Computed values

Task: estimate the RPBE//rev-vdW-DF2 result for α-titanium tribromide (remark: not checked against measurements; has imaginary modes; open d shells are described poorly without a U).
Answer: ΔGf(200 °C) from Ti(s) and Br2(g, 1 bar), harmonic approximation -0.884 eV atom⁻¹, ΔGf(300 °C) from Ti(s) and Br2(g, 1 bar), harmonic approximation -0.827 eV atom⁻¹ and ΔGf(400 °C) from Ti(s) and Br2(g, 1 bar), harmonic approximation -0.771 eV atom⁻¹

Task: estimate the r2SCAN+rVV10 result for one H2O molecule in low-density a-SiO2 (at one cell's bottleneck, in a ring of 9 Si and 9 O atoms, centred 2.33 Å from the nearest atom of the undisturbed glass, closest contact H to O 1.86 Å, at the transition state) (remark: the glass is a bond-switching model).
Answer: net charge of the molecule from Bader analysis -0.03 e, longest molecular bond length 0.966 Å, displacement of the most displaced atom of the amorphous host 0.36 Å and glass-network distortion energy ΔE_dist 0.22 eV

Q: What does harmonic transition-state theory on RPBE//rev-vdW-DF2 give for Mo–Br bond cleavage (MoBr* → Mo* + Br*) on the O-covered (12.1 atoms/nm²) Si termination of tetragonal MoSi2(112) (1.24 nm² cell) (remark: the surface itself rearranges; the layer rearranges into a higher form than its reference, and a lower one may exist; an adsorbed atom has sunk below the surface; the layer has a lower arrangement that the search missed; may include a further rebuilding of the surface)?
A: The log10 of the reverse rate constant in s⁻¹ at 300 °C, per site at unit coverages is 7.5.

Task: estimate the RPBE//r2SCAN+rVV10 result for the ligand transfer F* + SOCl2 → Cl* + SOFCl, which hands Cl to a top Hf atom (originally bonded to 5 F and 1 O) on amorphous HfO2 with 6.7 F per nm² (1.19 nm² cell) (remark: r2SCAN+rVV10 missed its lab check on barriers; a higher saddle may lie on the way; a lower path may exist; one patch of a glass that a learned potential made; the barrier may be largely the molecule's release from another site; the surface is metastable, as it has a lower form).
Answer: activation energy Ea, referenced to the adsorbed state 0.80 eV, relative energy of the transition state, with the separated reactants as zero 1.04 eV, barrier for the reverse step, starting from the adsorbed products 0.31 eV and overall barrier including desorption (largest rise from any state to a later one) 1.04 eV